Simulation summary

[dielectric-dependent PBE0] amorphous Sc0.9Sr0.1O1.45 on top of gallium nitride (remark: a learned potential made the glass): computed insulator bandgap E_g = 5.91 eV
[dielectric-dependent PBE0] amorphous Al0.5Ta0.5O1.45N0.36 on top of 4H-SiC (remark: a learned potential made the glass): computed insulator bandgap E_g = 4.77 eV